DFT results

Within DFT (PBEsol), the (010) surface of Ba4TeI4 [C2/m] (9.7 Å film) is found to have a density of states within about 0.2 eV of the Fermi energy of 0.636 states/eV per atom.
The (010) surface of SnSiGe2 [Pmc21] (7.1 Å film, hydrogen-capped) was studied in hybrid DFT (HSE06), where its valence band maximum below the vacuum level equals 4.66 eV.
Within DFT (LDA), the (10-11) face of geikielite (MgTiO3) [No. 148] (slab thickness = 16.7 Å) is found to have an electron affinity χ of 3.14 eV.
Within DFT (r2SCAN), CdSnSCl2 [Cmcm] is found to have a calculated min. direct gap of 2.940 eV.